Calculated properties

r²SCAN run on Ba2SiSb4 (space group #122), temperature: 300, carriers: electrons, doping: 19 finished: effective polar phonon frequency in energy units = 11 meV, longitudinal elastic stiffness given to AMSET = 56 GPa